First-principles data

CuHgSeBr [Pmma], (001) surface
functional: r2SCAN+rVV10
surface energy: 0.31 J/m2

tetragonal dimolybdenum boride, (332) surface plane
functional: r²SCAN
surface energy: 3.26 J/m2

SrY9Ga2S8 [P2/m], (10-3) surface plane
functional: GGA-PBEsol
surface energy: 0.73 J/m2

IrAlGe [F-43m], (331) surface
functional: r²SCAN
surface energy: 1.27 J/m2

Bi2CdO4 [I4/mmm], (001) surface plane
functional: r²SCAN
surface energy: 0.08 J/m2

Lu3As5O12 [R3], (10-11) surface plane
functional: r²SCAN
remark: perhaps lowered by a distortion
surface energy: 0.81 J/m2

HfTa2Co2CuInSn2 [Imm2], (010) surface plane, spin-restricted
functional: r²SCAN
remark: may be polar
surface energy: 2.14 J/m2

Mg11CdSb6N18 [P1], (10-1) surface plane
functional: r²SCAN
surface energy: 1.37 J/m2

Te2SO7 [Pmn2_1], (120) surface plane
functional: r2SCAN+D4
surface energy: 0.45 J/m2

ordered Sn0.1Ge0.4Si0.5 [I-4], (310) surface plane
functional: r²SCAN
surface energy: 1.26 J/m2

LaB2C [R-3m], (01-15) surface plane
functional: GGA-PBEsol
surface energy: 1.54 J/m2

BeNiAl4O8 [Cmc21], (100) surface
functional: r2SCAN+U
surface energy: 1.84 J/m2

AgZn7Ta16O48 [Cm], (010) surface plane
functional: r²SCAN
surface energy: 1.08 J/m2

Sr16Bi8AuSc7O48 [P-1], (1-10) surface
functional: r²SCAN
remark: may be polar
surface energy: 1.14 J/m2

Zr2Fe3Ni [R-3m], (02-21) surface plane
functional: r²SCAN
surface energy: 2.25 J/m2

Nb6I13F [Cc], (021) surface
functional: r2SCAN+rVV10
remark: may be polar
surface energy: 0.20 J/m2

SnSi2N4 [R-3], (0001) surface
functional: r²SCAN
surface energy: 2.22 J/m2

Rb2AgVTe4 [Fddd], (012) surface plane
functional: r2SCAN+rVV10
surface energy: 0.23 J/m2

Ca3Mg5F16 [P2/c], (411) surface plane
functional: r2SCAN+rVV10
surface energy: 0.79 J/m2

CaPrGe3 [Cmcm], (131) surface plane
functional: r²SCAN
surface energy: 0.57 J/m2

MgPdTeO6 [Pnc2], (011) surface
functional: r²SCAN
remark: may be polar
surface energy: 1.57 J/m2

vanadium [Im-3m], (100) surface plane
functional: r²SCAN
surface energy: 2.59 J/m2
experiment: V (bcc, Im-3m): mean surface energy = 2.5 J/m²

Ca7Mg2Sb2Te6 [P-3m1], (0001) surface plane
functional: r2SCAN+rVV10
surface energy: 0.71 J/m2

In2TeSe [P-6m2], (11-24) surface
functional: r2SCAN+rVV10
surface energy: 0.60 J/m2